Compound & Symmetry & Functional & Lowest ω_opt(Γ) (< 0 if imaginary) [cm-1] \\
\hline
Nb2MoSi2 & P4/mbm & PET-OMat-S (machine-learned potential) & 117.1 \\